Calculated properties

Compound, Symmetry, System, Theory, Electron affinity χ [eV], lab value
Ta2O5, "Cmmm, #65", "(010) surface plane, d_slab = 19.7 Å", optB88-vdW, 4.90, Ta2O5 (phase not stated): electron affinity = 3.2 eV
InAlAsP, "P3m1, #156", "(11-20) surface plane, d_slab = 8.2 Å", HSE06@PBE, 3.47, -